{"formula": "low-density a-InGaZnO4 (ρ = 5.24 g/cm³)", "case": "O atom (neighbours Ga at 1.78 Å (which has 4 O), Ga at 1.88 Å (5 O), Zn at 2.01 Å (4 O); 2.55 Å from the defect) at an O vacancy holding one H (charge -1; as H on metal; the missing O was bonded to 1 Ga and 2 Zn; nearest metals Zn at 1.6 Å, Ga at 1.7 Å, Zn at 2.1 Å, Zn at 2.8 Å and Zn at 3.7 Å)", "xc": "DFT-r2SCAN", "remark": "such values missed their lab check; a learned potential made the glass; it may ionize in a larger cell; metals trap two of the electrons, and in HSE06 such forms are almost never as stable as charge +1; the sign means little, as η is near 1", "nuclear quadrupole coupling constant C_Q of ¹⁷O [MHz]": 3.72, "asymmetry η_Q of the quadrupole coupling tensor": 0.87}